Computed values

| Crystal | System | Functional | Remark | Result |
|---|---|---|---|---|
| Ru(0001) surface with a (2×2) quarter-monolayer oxygen overlayer at hcp sites and 7.9 subsequently adsorbed chlorine atoms per nm² | 1.01 nm² cell | r²SCAN+rVV10 | - | no. of broken back bonds (whole cell) 0.0 |
| ZnF2(110) | ligand transfer F* + SiCl2(CH3)2 → Cl* + SiFCl(CH3)2, which hands Cl to a top Zn atom (originally bonded to 5 F), 1.65 nm² cell | RPBE//r²SCAN+rVV10 | not checked against measurements | adsorption energy of the unreacted molecule (negative = exothermic) 0.13 eV; ΔE_r from isolated reactants to desorbed products -0.49 eV; reaction energy before product desorption, relative to the separated reactants 0.30 eV; desorption energy (E_des) of the gas-phase product -0.79 eV |
| amorphous In-Ga oxide (In:Ga = 1:2) | Ga atom (neighbours O at 1.86, 1.87, 1.88, 1.94 and 2.35 Å; nearest metal Ga at 3.10 Å; 2.8 Å from the defect) at interstitial H (charge 0; as H on metal; nearest metals Ga at 2.0 Å, Ga at 2.7 Å, Ga at 2.8 Å, Ga at 3.0 Å and Ga at 3.1 Å) | LAK on r²SCAN geometries | a learned potential made the glass; the isotropic part lacks core polarization; this form is never the stable one in HSE06 | Fermi contact term of the ⁶⁹Ga nucleus -21.1 MHz; ⁶⁹Ga hyperfine tensor eigenvalue closest to zero -19.7 MHz; ⁶⁹Ga hyperfine coupling A_yy (intermediate-magnitude principal value) -21.7 MHz; gallium-69 principal hyperfine parameter A of largest magnitude -21.9 MHz |
| product complex of the gas-phase reaction Al(CH3CH(CH3)O)(CH3)2 + Si(OOH)(OSiH3)3 → Al(OOSi(OSiH3)3)(CH3)2 + CH3CH(CH3)OH | singlet; second reactant: a molecular model of a hydroperoxide; surface modeled: silica | ωB97X-D3(BJ) | - | ΔS with respect to the free reactants at 298 K and 1 bar -236.6 J/(mol K); Hirshfeld fragment charge (first reactant) 0.15 e |
| gas-phase reaction BH2N(C(CH3)(NCH(CH3)2))(CH(CH3)2) → BH2N(C(CH3)(NCH(CH3)2))(CHCH3) + CH3 | - | a collision-limit estimate on r²SCAN-D4//PBE0-D3(BJ) with Lindemann falloff | not checked against measurements | log k upper limit (base 10, k in s⁻¹) at 300 °C and 100 Pa N2 -6.5 |
| Ge-substituted Pca2₁ Hf0.5Zr0.5O2, 6.25% of cation sites | (111) film at 0% biaxial strain, one quasi-random Hf15Zr15Ge2O64 cell, uniform polarization reversal with oxygen crossing the cation planes, through Pbcm | r2SCAN | the same calculation in r2SCAN+rVV10 missed its lab check; real films switch at far lower fields | forward intrinsic coercive field (maximum-slope estimate from the switching path) 18.9 MV/cm; ideal coercive field from the steepest point of the switching energy profile, backward 20.4 MV/cm |
| Ce-substituted Pca2₁ ZrO2, 9.38% of cation sites | stress-free, one quasi-random Zr29Ce3O64 cell, uniform polarization reversal with oxygen crossing the cation planes, through Pbcm | LDA | not checked against measurements | energy barrier for polarization reversal 131.8 meV per formula unit; energy of the switched state relative to the initial state, with the dopant sites unchanged -0.2 meV per formula unit; switched charge density along c divided by two (P_s) 70.2 μC/cm² |
| the aqueous cleavage of the Si-O bond of Si(OSi(OH)3)F2-OSi(OH)3 (a cluster model of SiO2) by HF | 3 further explicit waters, etchant at 1 mol/L, associative path | PBE0-D3(BJ)/SMD//B3LYP-D4 | this method missed its lab check; in ωB97M-V/SMD it lies below a neighboring minimum, so is no barrier from that side | Gibbs energy ΔG of transition state 2 (transfer of hydrogen) relative to the infinitely separated reactants at 25 °C 22.5 kJ/mol |